Pca2_1 ZrO<sub>2</sub> (001) slab in vacuum (6 cation layers), polar axis: c, positive face: 2 F⁻ added per cell, negative face: 2 × (O → F) per cell, cell area: 27 Å², face labels: by as-cut polarization; r2SCAN+rVV10 (remark: not checked against measurements; the film left that phase as it relaxed, and what it became depends on the search); spacing between cation layers 1 and 2 (counted from the polarization's positive face) 2.598 Å; spacing between cation layers 2 and 3 (counted from the polarization's positive face) 2.616 Å; spacing between cation layers 3 and 4 (counted from the polarization's positive face) 2.614 Å; spacing between cation layers 4 and 5 (counted from the polarization's positive face) 2.616 Å; spacing between cation layers 5 and 6 (counted from the polarization's positive face) 2.598 Å
Pca2_1 HfO<sub>2</sub> (011) slab in vacuum (4 cation layers), polar c axis, 1×2 supercell, 1 O²⁻ added to the positive surface and as many removed from the negative surface per 74 Å² cell, surfaces labeled by the as-cut polarization; r2SCAN+rVV10 (remark: not checked against measurements; the film left that phase as it relaxed, and what it became depends on the search); spacing between cation layers 1 and 2 (counted from the polarization's positive face) 1.013 Å; spacing between cation layers 2 and 3 (counted from the polarization's positive face) 2.473 Å; spacing between cation layers 3 and 4 (counted from the polarization's positive face) 1.324 Å
a free-standing (111) film of 5 cation layers cut from monoclinic (P21/c) Hf0.5Zr0.5O2, Hf and Zr in alternate planes, with 1 NH3 taken up on each face per 49 Å² cell; r2SCAN+rVV10 (remark: not checked against measurements); spacing between cation layers 1 and 2 (counted from the surface, mean of both faces) 2.824 Å; spacing between cation layers 2 and 3 (counted from the surface, mean of both faces) 2.832 Å